First-principles data

Crystal & Symmetry & Case & Method & Average DOS within approximately ±0.4 eV of the Fermi level [states/eV per atom] \\
\hline
divanadium hydride & No. 141 & ε_biax = +2% in the (100) plane & RPBE & 0.743 \\